DFT results

BaGa2Te4 in I422, tetragonal
functional: r2SCAN+rVV10
distance between the nearest gallium and tellurium atoms: 2.64 angstrom
distance between the nearest barium and tellurium atoms: 3.58 angstrom

Sc2NiAl4Si2 in I4/mmm
functional: DFT-r2SCAN
distance between the nearest nickel and aluminum atoms: 2.39 angstrom
distance between the nearest aluminum and silicon atoms: 2.66 angstrom
distance between the nearest scandium and silicon atoms: 2.71 angstrom

Ti2VTe4 in C2/m, monoclinic
functional: r2SCAN+rVV10
distance between the nearest titanium and tellurium atoms: 2.72 angstrom
distance between the nearest vanadium and tellurium atoms: 2.76 angstrom

SrPt2Bi4 in P4_2/mnm, tetragonal
functional: r2SCAN+rVV10
distance between the nearest platinum and bismuth atoms: 2.83 angstrom
distance between the nearest strontium and platinum atoms: 3.47 angstrom

La2CdIrO6 in P2_1/c, monoclinic
functional: DFT-r2SCAN
distance between the nearest iridium and oxygen atoms: 2.00 angstrom
distance between the nearest cadmium and oxygen atoms: 2.24 angstrom
distance between the nearest lanthanum and oxygen atoms: 2.39 angstrom

Zn2In2Ga15 in R-3m, rhombohedral
functional: DFT-r2SCAN
smallest gallium–gallium separation d_min: 2.52 angstrom
distance between the nearest zinc and gallium atoms: 2.68 angstrom
distance between the nearest indium and gallium atoms: 2.88 angstrom

Tm2CdS4 in Fd-3m
functional: DFT-r2SCAN
distance between the nearest cadmium and sulfur atoms: 2.56 angstrom
distance between the nearest thulium and sulfur atoms: 2.69 angstrom

Nb5Ga2Ge in I4/mcm, tetragonal
functional: DFT-r2SCAN
smallest germanium–germanium separation d_min: 2.54 angstrom
smallest niobium–niobium separation d_min: 2.54 angstrom
distance between the nearest niobium and germanium atoms: 2.71 angstrom
distance between the nearest niobium and gallium atoms: 2.72 angstrom